Within HISS, an S vacancy with added F near the interface of amorphous HfO₂ on monolayer WS₂ (1.5 Å into the monolayer WS2 from interface 1) (remark: one site in one model; a metastable level in HSE06; includes a wider rearrangement of the stack; its depth differs with its charge; the same calculation in HSE06 missed its lab check) is found to have a transition level above valence band of monolayer WS2 (-1/-2) of 1.84 eV.